Computed values

Crystal & Space group & System & Method & Result \\
\hline
BaAg4Ga2 & Cmmm & - & DFT-r2SCAN & mean atomic volume 21.7 Å³ per atom \\
HfNbC$_2$ & R$\bar{3}$m, No. 166 & - & DFT-PBEsol & weighted surface energy of the Wulff shape 1.785 J/m2; proportion of the equilibrium particle surface occupied by the dominant facet type 100 %; flatness of the crystal's equilibrium form 1; elongation of the Wulff polyhedron 1; sphericity of the equilibrium crystal shape 0.81; formation energy at a particle size of 5 nm -0.635 eV/atom \\
In$_2$SbS & P4/mmm, No. 123 & (110)-oriented surface & r2SCAN+rVV10 & work function Φ 4.43 eV \\
Bi$_2$Mg$_4$O$_9$ & P$\bar{3}$c1, No. 165 & He$_{i}$ & DFT-r2SCAN & single-atom helium binding energy in the host -1.02 eV; lattice volume expansion due to a single helium interstitial 3.2 Å³; change in total magnetization of the cell upon insertion of one He atom 0.00 μ_B \\
LaRhCu & Pnma, No. 62 & (101)-oriented surface, slab: large & RPBE & adsorption energy of atomic carbon at the GGA-RPBE level 1.87 eV \\
Sr$_3$Cu$_4$Zn$_4$ & Immm, No. 71 & - & r2SCAN+rVV10 & magnetic moment 0.00 μ_B/atom \\
Li2CdSiSe4 & I-42m & - & DFT-HSE06 & computed min. direct gap 3.00 eV; bandgap calculated with spin–orbit coupling (SOC) 2.87 eV \\
Sr$_4$Hf$_3$O$_{10}$ & I4/mmm, No. 139 & - & DFT-r2SCAN & mean atomic volume 14.5 Å³ per atom \\
KLiS & P6$_3$/mmc, No. 194 & (10$\bar{1}$0)-oriented surface & DFT-r2SCAN & ionisation energy 2.94 eV \\
Ag$_2$HgGeSe$_4$ & I$\bar{4}$, No. 82 & - & r2SCAN+rVV10 & mean atomic volume 26.2 Å³ per atom \\
Y$_2$TiN$_3$ & P$\bar{3}$m1, No. 164 & - & DFT-r2SCAN & mean atomic volume 12.7 Å³ per atom \\
Sc$_{32}$AuSb$_{31}$ & Im$\bar{3}$m, No. 229 & - & DFT-PBEsol & magnetic moment 0.00 μ_B/atom \\
ordered Sn$_{0.25}$Ge$_{0.75}$ & P$\bar{4}$m2, No. 115 & - & DFT-r2SCAN & elongation of the Wulff polyhedron 1; flatness of the crystal's equilibrium form 1.08; proportion of the equilibrium particle surface occupied by the dominant facet type 26 %; weighted surface energy of the Wulff shape 0.90 J/m2; formation energy at a particle size of 5 nm 0.227 eV/atom; sphericity of the equilibrium crystal shape 0.97 \\
AgMg$_2$InSe$_4$ & Cm, No. 8 & - & DFT-r2SCAN & mass per unit volume 4.50 g/cm3; E$_{compound}$ − E$_{competing}$ phases 27 meV per atom; atomization energy per atom 3.33 eV/atom \\
BaGa2GeS6 & P1 & - & DD-RSH-CAM with spin-orbit coupling & computed difference between the lowest direct and fundamental band gaps (E$_{dir}$ − E$_g$) in DD-RSH-CAM 0.09 eV \\
Ag$_{16}$Sn$_7$IrTe$_{16}$Se$_8$ & Pm, No. 6 & - & r2SCAN+rVV10 & mean atomic volume 30.4 Å³ per atom \\